DFT results

Task: estimate the r2SCAN+rVV10 result for NbVSe4 (P-6m2, No. 187).
Answer: elastic constant (C11) 143 GPa, elastic constant (C12) 47.4 GPa, elastic constant (C13) 9.2 GPa, elastic constant (C33) 46.1 GPa and elastic constant (C44) 9.4 GPa